compound & case & method & remark & electron Drude effective mass [m₀] & unscreened free-carrier plasma energy [eV] \\
\hline
selenium-doped InSb (F-43m) with a dopant concentration of 2.3×10²⁰ atoms/cm³ (1.56% of the antimony replaced) & periodic impurity array (q = 0), undoped r2SCAN+rVV10 latt. params., w/o SOC & LAK on r2SCAN geometries & the same calculation in HSE06 missed its lab check; the band is ill-defined at some k-points; the sampled k-points may miss some valleys & 0.167 & 1.36 \\
Br-doped HfS$_2$ (P3̅m1), 5.56% Br_S, 1.7×10²¹ cm⁻³ & non-SOC calculation, bulk layered phase, ordered array of charge-neutral dopants, undoped lattice constants from r2SCAN+rVV10 & LAK on r2SCAN+rVV10 geometries & the same calculation in HSE06 missed its lab check & 0.791 & 1.70 \\
2H-MoS$_2$ (P63/mmc) substitutionally doped with rhenium to 7.7×10²⁰ cm⁻³ (4.17% of the molybdenum sites) & non-SOC calculation, bulk layered phase, ordered array of charge-neutral dopants, undoped lattice constants from r2SCAN+rVV10 & r2SCAN on r2SCAN+rVV10 geometries & the same calculation in HSE06 missed its lab check; the sampled k-points may miss some valleys & 0.701 & 1.23 \\
ZnTe (F-43m) with Br on 3.12% of the Te sites (5.6×10²⁰ cm⁻³) & periodic array of neutral dopants, at the undoped r2SCAN+rVV10 lattice, no spin-orbit coupling & r2SCAN & the same calculation in HSE06 missed its lab check; the sampled k-points may miss some valleys & 0.255 & 1.73 \\